{"compound": "a-SiO2 with an OH site density of 4.1 sites/nm²", "system": "reaction [C2H3O2]* + WCl5 → Cl* + [C2H3O2]WCl4 at a full inhibitor layer of acetic acid (bound by AcOH + OH* → C2H3O2* + H2O; 3.4 per nm²), less one molecule per cell,, 1.45 nm² cell", "method": "optB88-vdW//r²SCAN+rVV10", "remark": "not checked against measurements; an unconfirmed saddle; one patch of a glass that a learned potential made; the slab has a lower form", "apparent activation energy relative to the separated reactants [eV]": 0.32, "transition-state energy relative to the adsorbed state [eV]": 1.61}